First-principles data

Formula	System	Theory	Remark	Fermi contact term for ¹¹⁵In [MHz]	A_min(¹¹⁵In) (hyperfine principal value of smallest magnitude) [MHz]	Middle eigenvalue of the In-115 hyperfine matrix (ordered by magnitude) [MHz]	¹¹⁵In A-tensor principal value (largest by absolute value) [MHz]
amorphous InGaZnO4 generated with a cooling rate of 3 K/ps	In atom (neighbours O at 2.12, 2.13, 2.13, 2.16 and 2.23 Å; nearest metal Ga at 3.11 Å; 5.22 Å from the defect) at an O vacancy (charge +1; the missing O was bonded to 1 In, 1 Ga and 1 Zn; nearest metals In at 2.0 Å, Zn at 2.0 Å, Ga at 2.6 Å, Ga at 3.2 Å and In at 3.8 Å)	HSE06 on r²SCAN geometries	not checked against measurements; a learned potential made the glass; it may ionize in a larger cell; this method's Ga and In couplings were 30 to 70% too small in two measured radicals; the isotropic part lacks core polarization; this form is never the stable one in HSE06	71.0	71.0	71.0	72.0